Simulation summary

| Formula | Case | Functional | Bond distance between Cu and F [angstrom] | r(Cu–O<sub>water</sub>) [angstrom] |
|---|---|---|---|---|
| CuF<sub>3</sub>(H<sub>2</sub>O)⁻ (aq) | square planar, doublet | B3LYP-D4/C-PCM with no outer waters | 1.890 | 2.047 |